compound; symmetry; functional; magnetic moment per atom [μB per atom]
KCu3Te2; C2/m; r2SCAN+rVV10; 0.00
yttrium oxide chloride (YOCl); Pmmn; r2SCAN+D4; 0.00
α-hafnium nitride bromide; -; r2SCAN+D4; 0.00
Ag2CdGa2S5; P2_1; r2SCAN; 0.00